First-principles data

With PBEsol, we obtain for Ir substituting for Ru in Nb6MoRu (space group I4/mmm) (1 in 4) a ΔE_sub of -0.54 eV.

Calculations on tetragonal Y5Ag (space group No. 123) with LDA yield an atomic volume of 27.2 A^3/atom.

Calculations on trigonal Sc3GeS2 (space group No. 164) with LDA yield a density of states N(E) averaged over approximately EF ± 0.4 eV of 0.452 states/eV per atom.

With HSE06, we obtain for monoclinic Cd2Hf2Pt3 (space group No. 8) a calculated band gap of 0.00 eV.

With PET-OMat-S+D3(BJ) (machine-learned potential), we obtain for triclinic Mg3CdHgSeTe4 (space group No. 1) a S-wave velocity of the polycrystalline material of 1.567 km/s and a Debye temperature (elastic) of 165.2 K.

Calculations on a 2D sheet of orthorhombic vanadyl difluoride (space group No. 44) (3 layers) with rev-vdW-DF2 yield a cleavage energy of 0.24 J/m².

With HISS, we obtain for tetragonal IrRhIn2 (space group No. 123) a density of states N(E) averaged over approximately EF ± 0.4 eV of 0.307 states/eV per atom.

With r2SCAN+SOC, we obtain for tetragonal Sr4In2Au6SnGe7 (space group No. 121) a calculated band gap of 0.00 eV.

Calculations on a 2D sheet of monoclinic TiSnPtS6 (space group No. 8) (1 layer) with r2SCAN+rVV10 yield a cleavage energy of 0.30 J/m².

Calculations on a neutral F interstitial (F_i) in trigonal Bi2InSb3Te9 (space group No. 156) (45-atom cell, from the pure elements) with r2SCAN+rVV10 yield a formation energy E_f of -2.42 eV.

With PET-OMat-S (machine-learned potential), we obtain for a (100)-oriented surface of tetragonal Ag4Cu (space group No. 129) (11.4 Å film) a surface energy γ of 0.93 J/m².

Calculations on Ga-site Ge (Ge_Ga) in cubic MoMnFeGa (space group No. 216) (1 in 8) with MACE-MPA-0 (machine-learned potential) yield a ΔE_sub of 0.32 eV.